When Cs2CuAuCl6 in I4/mmm is calculated with DFT (PBEsol), the bulk modulus is 17 GPa.

We ran DFT (PBEsol) on FrLi3S2 in P-3m1 and found that its hole mass (harmonic mean over directions) is 2.424 m_e, its shear modulus (Hill average) is 4.14 GPa, its Young's modulus (Hill average) is 10.68 GPa, its elastic constant C11 is 16.13 GPa and its elastic constant C12 is 7.98 GPa.

When BaCuAlSi₂ in I-4m2 (uniaxial [001] strain of +0.8%) is calculated with DFT (r2SCAN), the lowest optical phonon at the zone centre (negative if imaginary) is 33.29 cm⁻¹.

When La3Y3Zn3Mg2Al in Imm2 is calculated with DFT (r2SCAN), the volume is 26.4 Å³ per atom.

When ordered Ta₀.₂₅Nb₀.₇₅B in Cm is calculated with N12, the energy of formation is -0.97 eV per atom.

We ran MS-B86bl on TiSi₂C₃ in Pmm2 and found that its energy of formation is -0.11 eV per atom.

When Ag₂ScBO₄ in I-4 ([100], [001] shear strain component = +2.4%) is calculated with mTASK, the calculated smallest direct gap is 2.423 eV.

We ran SOGGA11 on Al₆P₅As in P-4m2 (uniaxial [001] strain of -1.6%) and found that its calculated band gap is 0.92 eV.

We ran DFT (PBEsol) on ordered Hg₀.₅Zn₀.₅Se in P3m1 and found that its lowest optical phonon at the zone centre (negative if imaginary) is 19.12 cm⁻¹.

We ran LAK on antiperovskite Co₃CuN and found that its density of states within about 0.2 eV of the Fermi level is 0.282 states/eV per atom, its spin polarisation near the Fermi level is -67.68 % and its largest spin moment on one atom is 1.829 μB.

When NaCuC₂ in P4/mmm ((110) biaxial strain, ε_∥ = +2%, ε_⊥ = 0) is calculated with DFT (r2SCAN), the calculated smallest direct gap is 1.275 eV.

We ran rev-vdW-DF2 on ordered Ta₁.₅Nb₀.₅Ru in Amm2 (remark: doubtful: it includes the strain energy of another functional's geometry) and found that its energy of formation is -0.26 eV per atom.

We ran optPBE-vdW on Ti4Ta4CrMo in P-1 and found that its density of states within about 0.4 eV of the Fermi level is 1.331 states/eV per atom and its energy of mixing from Ti2Ta2Mo and Ti2Ta2Cr in the C2/m structure is 5.502 meV/atom.

We ran PBEsol+SOC on Fe₃InAl₂ in P4/mmm and found that its density of states within about 0.2 eV of the Fermi level is 1.084 states/eV per atom, its largest spin moment on one atom is 1.974 μB and its largest orbital moment on one atom, in size is 0.082 μB.

We ran SCAN on MnHfO₃ in R-3 (using the MnPtO₃ cell parameters) and found that its largest spin moment on one atom is 4.489 μB.

We ran DFT (PBEsol) on AcScSO₆ in P312 and found that its energy of formation is -2.43 eV per atom.